| Compound | Symmetry | Functional | Result |
|---|---|---|---|
| Rh$_3$Lu$_2$Ge | P6$_3$/mmc | PBEsol, harmonic | softest optical mode frequency at q = 0 in GGA-PBEsol (negative if unstable) 60 cm⁻¹; ω$_{max}$(Γ) (PBEsol, no NAC) 288 cm⁻¹; lowest cell-doubling zone-boundary phonon frequency from PBEsol (imaginary frequencies given as negative) 39 cm⁻¹; PBEsol frequency of the most unstable phonon mode (negative, or 0 if no mode is unstable) 0 cm⁻¹; upper edge of the PBEsol phonon spectrum 288 cm⁻¹; PBEsol mean phonon frequency ⟨ω⟩ 137 cm⁻¹ |
| Hg$_3$Te$_2$Br$_2$ | I2$_1$3 | PBEsol, harmonic | softest optical mode frequency at q = 0 in GGA-PBEsol (negative if unstable) 9 cm⁻¹; ω$_{max}$(Γ) (PBEsol, no NAC) 179 cm⁻¹; lowest cell-doubling zone-boundary phonon frequency from PBEsol (imaginary frequencies given as negative) 4 cm⁻¹; PBEsol frequency of the most unstable phonon mode (negative, or 0 if no mode is unstable) 0 cm⁻¹; upper edge of the PBEsol phonon spectrum 180 cm⁻¹; PBEsol mean phonon frequency ⟨ω⟩ 77 cm⁻¹ |
| Na2CaPbO4 | P2/c | PBEsol, harmonic | softest optical mode frequency at q = 0 in GGA-PBEsol (negative if unstable) 82 cm⁻¹; ω$_{max}$(Γ) (PBEsol, no NAC) 478 cm⁻¹; lowest cell-doubling zone-boundary phonon frequency from PBEsol (imaginary frequencies given as negative) 53 cm⁻¹; PBEsol frequency of the most unstable phonon mode (negative, or 0 if no mode is unstable) 0 cm⁻¹; upper edge of the PBEsol phonon spectrum 514 cm⁻¹; PBEsol mean phonon frequency ⟨ω⟩ 266 cm⁻¹ |
| UN2 | Fm-3m | PBEsol, harmonic | softest optical mode frequency at q = 0 in GGA-PBEsol (negative if unstable) 313 cm⁻¹; ω$_{max}$(Γ) (PBEsol, no NAC) 514 cm⁻¹; lowest cell-doubling zone-boundary phonon frequency from PBEsol (imaginary frequencies given as negative) 111 cm⁻¹; PBEsol frequency of the most unstable phonon mode (negative, or 0 if no mode is unstable) -136 cm⁻¹; upper edge of the PBEsol phonon spectrum 690 cm⁻¹ |
| BiAuK$_2$Cs$_2$ | P$\bar{6}$m2 | PBEsol, harmonic | softest optical mode frequency at q = 0 in GGA-PBEsol (negative if unstable) 22 cm⁻¹; ω$_{max}$(Γ) (PBEsol, no NAC) 127 cm⁻¹; lowest cell-doubling zone-boundary phonon frequency from PBEsol (imaginary frequencies given as negative) -18 cm⁻¹; PBEsol frequency of the most unstable phonon mode (negative, or 0 if no mode is unstable) -18 cm⁻¹; upper edge of the PBEsol phonon spectrum 130 cm⁻¹ |